DFT results

Crystal; Space group; Case; Method; Remark; Formation energy [eV]
MgSn4Te5; C2/m; neutral Sn vacancy (site 1 of 2), 30-atom cell, from the pure elements; HSE06; doubtful: it includes the strain energy of another functional's geometry; 0.81
Y₃Sc₅N₈; Pm, No. 6; neutral scandium-site vacancy (site 1 of 5), vs. pure elements, 32 atoms/cell; SevenNet-0 (machine-learned potential); -; 8.34
Fe₆B₂Si; Immm, No. 71; neutral iron-site vacancy (3-fold site), vs. pure elements, 36 atoms/cell; optB88-vdW; doubtful: it includes the strain energy of another functional's geometry; 1.32
La2Pt6Pd2P; Cm; neutral Pt vacancy (6-fold site), 33-atom cell, from the pure elements; r2SCAN; -; 1.14
Hf2TaS2Se4; P3m1; neutral Ta-on-Hf antisite (next to 3 S and 3 Se), 36-atom cell, from the pure elements; HSE06+D3(BJ); doubtful: it includes the strain energy of another functional's geometry; 2.41
Hf2Zr2TiN5; I4mm; neutral Hf vacancy (site 1 of 2), 50-atom cell, from the pure elements; r2SCAN+SOC; doubtful: it includes the strain energy of another functional's geometry; 1.57
MgTi2FeIr2Ga2; P-4m2; neutral Ti-on-Ir antisite (8-fold site), 32-atom cell, from the pure elements; r2SCAN; -; 2.77
ordered Ga₀.₄Al₀.₆Sb; I4̄m2, No. 119; neutral gallium-site vacancy, vs. pure elements, 30 atoms/cell; HSE06; doubtful: it includes the strain energy of another functional's geometry; 3.34
Ti₃PtC₂; P6₃/mmc, No. 194; neutral carbon interstitial, vs. pure elements, 48 atoms/cell; HSE06; doubtful: it includes the strain energy of another functional's geometry; 0.72
CsCl-type CaPd; Pm-3m; neutral N interstitial, 32-atom cell, Ca-rich; r2SCAN+SOC; doubtful: it includes the strain energy of another functional's geometry; -0.33
Mg₃Hf₂TiN₆; C2/m, No. 12; neutral antisite magnesium on the hafnium sublattice, vs. pure elements, 36 atoms/cell; HSE06; doubtful: it includes the strain energy of another functional's geometry; 6.11
Li2CdGeS4; Pmn21; neutral Li-on-Ge antisite, 32-atom cell, from the pure elements; MACE-MPA-0 (machine-learned potential); -; 2.36
MoRu4Al3; P4/mmm; neutral Mo vacancy, 32-atom cell, from the pure elements; optB88-vdW; doubtful: it includes the strain energy of another functional's geometry; 3.27
LaCu₄AsP₂; P4/nmm, No. 129; neutral copper interstitial, vs. pure elements, 32 atoms/cell; PBEsol; -; 0.77
Ge6Si5C3; Cm; neutral Si vacancy (site 5 of 5), 28-atom cell, from the pure elements; PBEsol; -; 1.46
ordered Cd₀.₅Hg₀.₂₅Zn₀.₂₅Te; Pmm2, No. 25; neutral antisite cadmium on the zinc sublattice, vs. pure elements, 32 atoms/cell; HSE06; doubtful: it includes the strain energy of another functional's geometry; 0.04
Sc₃Ag₄Ge₂; P31m, No. 157; neutral germanium-site vacancy, vs. pure elements, 27 atoms/cell; r2SCAN+rVV10; doubtful: it includes the strain energy of another functional's geometry; 2.58
CsGaSe2; C2/c; neutral Ga vacancy, 32-atom cell, from the pure elements; PET-OMat-S (machine-learned potential); -; 3.06
ZrGaAl; Pnma, No. 62; neutral zirconium interstitial, vs. pure elements, 24 atoms/cell; MS1; doubtful: it includes the strain energy of another functional's geometry; 6.19
ZrGe₂Si₃N₈; Imm2, No. 44; neutral antisite zirconium on the germanium sublattice, vs. pure elements, 28 atoms/cell; HSE06; doubtful: it includes the strain energy of another functional's geometry; -2.47
Ir₃Ni₅Si₈; Cm, No. 8; neutral silicon-site vacancy (site 5 of 6), vs. pure elements, 32 atoms/cell; TM; doubtful: it includes the strain energy of another functional's geometry; 3.32
PtPdAl; Pnma, No. 62; neutral aluminum-site vacancy, vs. pure elements, 24 atoms/cell; PET-MAD-S 1.6 (machine-learned potential); -; 3.15
Sc5S7; C2/m; neutral Sc vacancy (site 1 of 3), 36-atom cell, Sc-rich; HSE06; doubtful: it includes the strain energy of another functional's geometry; 3.59
InB₄Sb₅; Cm, No. 8; neutral boron-site vacancy (site 1 of 2), vs. pure elements, 30 atoms/cell; rMS-RPBEl; doubtful: it includes the strain energy of another functional's geometry; -0.75
Sc₄In₂AlN₇; Cm, No. 8; neutral scandium-site vacancy (site 4 of 4), vs. pure elements, 42 atoms/cell; optPBE-vdW; doubtful: it includes the strain energy of another functional's geometry; 8.56
MgY3Pd2CuAl2; Amm2; neutral Mg-on-Al antisite, 36-atom cell, from the pure elements; r2SCAN+SOC; doubtful: it includes the strain energy of another functional's geometry; 0.74
Hf₂Zn₃Ga; Pmm2, No. 25; neutral hafnium-site vacancy (next to 2 Ga, 2 Hf and 10 Zn), vs. pure elements, 36 atoms/cell; PET-OMat-S (machine-learned potential); -; 1.96
TiPt₃SSe₇; Cm, No. 8; neutral platinum-site vacancy (site 1 of 3), vs. pure elements, 24 atoms/cell; HSE06+D3(BJ); doubtful: it includes the strain energy of another functional's geometry; 3.81
TaW₂S₆; Cm, No. 8; neutral sulfur-site vacancy (site 2 of 6), vs. pure elements, 27 atoms/cell; r2SCAN+D3(BJ)-ATM; -; 3.48
ScBiRu₂O₆; R3, No. 146; neutral oxygen interstitial, vs. pure elements, 30 atoms/cell; PBEsol; -; -0.31
ScAsSe; I4/mmm, No. 139; neutral arsenic-site vacancy, vs. pure elements, 30 atoms/cell; PET-OMat-S (machine-learned potential); -; 0.61
ordered In₀.₅Al₀.₅BP₂; Pmm2, No. 25; neutral antisite aluminum on the phosphorus sublattice (site 2 of 3), vs. pure elements, 32 atoms/cell; LDA; doubtful: it includes the strain energy of another functional's geometry; 1.13